When ScN (Fm-3m) is measured, the formation enthalpy is -68 kcal/mol (298 K). rock-salt ScN (space group Fm-3m) was studied in DFT (LDA) (remark: doubtful: it includes the strain energy of another functional's geometry), where its formation energy per atom equals -2.33 eV/atom.

GeLi4O2S2 (space group Cmcm) was studied in vdW-DF, where its formation energy per atom equals -1.57 eV/atom.

Experimentally, ZrSiO4 (zircon, I41/amd) has a formation enthalpy of -2034.2 kJ/mol, or -3.5138 eV/atom (298 K). zirconium orthosilicate (space group F-43m) was studied in DFT (PBEsol), where its formation energy per atom equals -3.05 eV/atom.

Within DFT (PBE), NbS4Sb (space group P2/m) (remark: doubtful: it includes the strain energy of another functional's geometry) is found to have a formation energy per atom of -0.55 eV/atom.

Within DFT (PBE), Al3Ga2Sb5 (space group C2) (remark: doubtful: it includes the strain energy of another functional's geometry) is found to have a formation energy per atom of -0.17 eV/atom.

Within DFT (PBEsol), CdMgSe2 (space group I-42d) is found to have a formation energy per atom of -0.89 eV/atom.

Within MACE-MPA-0 (machine-learned potential), IrPt2 (space group Immm) is found to have a formation energy per atom of 0.08 eV/atom.

Within DFT (r2SCAN), BaEuTi2O6 (space group P4/mmm) (remark: doubtful: it includes the strain energy of another functional's geometry) is found to have a formation energy per atom of -3.44 eV/atom.

Within DFT (PBE), CuPt-ordered GaAlAs2 (space group R3m) (remark: doubtful: it includes the strain energy of another functional's geometry) is found to have a formation energy per atom of -0.41 eV/atom.

Within DFT (LDA), a sheet of InSbSeSTe (remark: doubtful: it includes the strain energy of another functional's geometry) is found to have a formation energy per atom of -0.32 eV/atom.

Within DFT (r2SCAN), In2SSe3Zn2 (space group P4/mmm) is found to have a formation energy per atom of -0.53 eV/atom.

Sb4Se3Te3 (space group C2/m) was studied in DFT (PBEsol), where its formation energy per atom equals -0.18 eV/atom.

Within revTPSS, a freestanding sheet of GaInSe2 (space group R3m) (1L) (remark: doubtful: it includes the strain energy of another functional's geometry) is found to have a formation energy per atom of -0.50 eV/atom.

Mg2O3Zn (space group Immm) was studied in PBEsol+D3(BJ) (remark: doubtful: it includes the strain energy of another functional's geometry), where its formation energy per atom equals -2.50 eV/atom.

B4FeNi3 (space group Pm) was studied in PET-OMat-S (machine-learned potential), where its formation energy per atom equals -0.27 eV/atom.

IrRuSe4 (space group P21/c) was studied in DFT (PBEsol), where its formation energy per atom equals -0.39 eV/atom.

Within DFT (r2SCAN), SnSi3 (space group P3) (remark: doubtful: it includes the strain energy of another functional's geometry) is found to have a formation energy per atom of 0.10 eV/atom.

Within DFT (PBEsol), Co2Sn2Th (space group P4/nmm) is found to have a formation energy per atom of -0.37 eV/atom.

Within PBE+D3(BJ), GeMgO6SiZn (space group R3) is found to have a formation energy per atom of -2.17 eV/atom.

Within DFT (PBE), C4HfNb2V (space group R3m) is found to have a formation energy per atom of -0.64 eV/atom.

Measurements on NaOH (rhombic, Cmcm) find a formation enthalpy of -425 kJ/mol (298 K). monoclinic caustic soda was studied in DFT (LDA) (remark: doubtful: it includes the strain energy of another functional's geometry), where its formation energy per atom equals -1.51 eV/atom.

Cd6SSe5 (space group P31m) was studied in DFT (LDA) (remark: doubtful: it includes the strain energy of another functional's geometry), where its formation energy per atom equals -0.55 eV/atom.

Within PET-OMat-S+D3(BJ) (machine-learned potential), a sheet of TlGaSeTe (space group P3m1) (1 layer) is found to have a formation energy per atom of -0.15 eV/atom.

In the lab, In2O3 (R-3c) shows a formation enthalpy of -925.92 kJ/mol (α, 298 K). corundum-type indium sesquioxide was studied in DFT (LDA), where its formation energy per atom equals -1.80 eV/atom.